| Compound | Symmetry | Method | Cohesive energy [eV/atom] | observed |
|---|---|---|---|---|
| AlPTe2Se2 | P1 | AFQMC | 3.127 | - |
| Si₃H₁₂AlN | #160 | AFQMC | 3.103 | - |
| C₄F₆ | #166 | AFQMC | 4.644 | - |
| B2 barium oxide | - | AFQMC | 4.823 | BaO (rock salt, Fm-3m): cohesive energy = 235 kcal/mol, or 5.095 eV per atom |
| ordered Mg₀.₅Cd₀.₅S | #115 | AFQMC | 3.403 | - |
| CaB₂Se₄ | #87 | AFQMC | 4.200 | - |
| GaAlAgLiS₄ | #82 | AFQMC | 3.975 | - |
| calcium thioaluminate | #87 | AFQMC | 4.608 | - |